Calculated properties

1. Bi2 O9 S2 (P-1, no. 2): DFT-r2SCAN electron effective mass 2.90 electron masses
2. Ni1 V1 Zr2 (P4/mmm, no. 123): DFT-r2SCAN electrons per atom (filled shells, Zr 4d) 3.2, band centre from the Fermi level (filled shells, Zr 4d) -2.16 eV, electrons per atom (filled shells, V 3d) 3.8, band centre from the Fermi level (filled shells, V 3d) -1.79 eV, electrons per atom (filled shells, Ni 3d) 8.8, band centre from the Fermi level (filled shells, Ni 3d) -2.30 eV
3. B3 Na3 O9 Sc2 (R-3c, no. 167): DFT-r2SCAN electron effective mass 0.63 electron masses
4. Y3Ni4Zn2 (C2/m): DFT-r2SCAN states at the Fermi level per eV per atom of its element (Y 4d) 0.73, states at the Fermi level per eV per atom of its element (Ni 3d) 0.49, states at the Fermi level per eV per atom of its element (Zn 3d) 0.015
5. Au6 In2 Ti1 (C2/m, no. 12): DFT-r2SCAN absorption of a small sphere in water (400 to 700 nm) 13 μm²/μm³, absorption of a small sphere in water (700 to 1350 nm) 3.8 μm²/μm³
6. In5 Pt11 (P2/m, no. 10): DFT-r2SCAN resistivity times mean free path along worst axis 33.7 ×10⁻¹⁶ Ω m²
7. Ca1 La1 Zn10 (Pmmm, no. 47): DFT-r2SCAN nearest neighbours (Zn–Zn) 2.57 Å, nearest neighbours (Ca–Zn) 3.01 Å, nearest neighbours (La–Zn) 3.15 Å
8. Mn(H2PO4)2·2H2O (P21/c): r2SCAN+U+rVV10 magnetic moment 0.00 μB per atom
9. Hf2ZrC3 (P-3m1): DFT-r2SCAN plasma frequency 3.52 eV, rms Fermi velocity 7.06 ×10⁵ m/s, resistivity times mean free path 29.3 ×10⁻¹⁶ Ω m², lowest plasma frequency 3.49 eV, highest plasma frequency 3.53 eV, resistivity times mean free path along best axis 29.1 ×10⁻¹⁶ Ω m²
10. Ba5 O12 Pu2 (P-1, no. 2): r2SCAN+U sizes of spin moments (with spin-orbit coupling, Pu) 1.14 μB
11. Sr2Co2O5 (P4/mmm): DFT-r2SCAN mean field temperature 461 K
12. Ir2 La2 Sn1 (Immm, no. 71): DFT-HSE06 theoretical band gap 0.00 eV
13. Cl6 K3 U1 (P21/c, no. 14): r2SCAN+U band centre from the valence band top (filled shells, Cl 3p) -4.05 eV
14. Rb5Co2O4 (P-1): DFT-r2SCAN Curie Weiss temperature -343 K
15. Au1 La1 O1 Se1 (Cmme, no. 67): DFT-r2SCAN mean Bader charge (La) 2.06 e, mean Bader charge (Au) 0.01 e, mean Bader charge (O) -1.35 e, mean Bader charge (Se) -0.72 e
16. Ba2 P1 Pd3 (Pmm2, no. 25): DFT-r2SCAN nearest neighbours (Pd–P) 2.35 Å, nearest neighbours (Pd–Pd) 2.67 Å, nearest neighbours (Ba–Pd) 3.28 Å